DFT results

Ga<sub>3</sub>Te<sub>2</sub>Se (space group #8), 2D sheet, number of layers: 2 by PBE+D3(BJ) (remark: doubtful) -> electron affinity χ 3.6 eV
Sr<sub>3</sub>P<sub>4</sub> (space group #43) by hybrid DFT (HSE06) -> computed E<sub>g</sub> (direct) 1.703 eV
NbSiC<sub>2</sub> (space group #156), neutral niobium vacancy (V<sub>Nb</sub>) (site 1 of 2), 32-atom host supercell, chemical potentials taken from the elemental phases by DFT-PBEsol -> energy of formation 4.1 eV
clinocervantite (SbO<sub>2</sub>), (110) face, 10.1-Å-thick slab by DFT-PBE (remark: doubtful: it includes the strain energy of another functional's geometry) -> γ<sub>surf</sub> 1.1 J m⁻²